First-principles data

According to HSE06 on r2SCAN geometries, an O atom (bonded to 1 In, 1 Ga and 1 Zn; 2.73 Å from the defect) at an O vacancy (charge +2; the missing O was bonded to 2 In, 1 Ga and 1 Zn; nearest metals Ga at 2.1 Å, In at 2.2 Å, In at 2.7 Å, Zn at 2.9 Å and Ga at 3.1 Å) in low-density non-crystalline InGaZnO4 (mass density 4.75 g/cm³) (remark: such values missed their lab check; a learned potential made the glass; includes a lasting rearrangement of the glass) has a ¹⁷O quadrupole coupling C_Q (eQV_zz/h) of 5.42 MHz.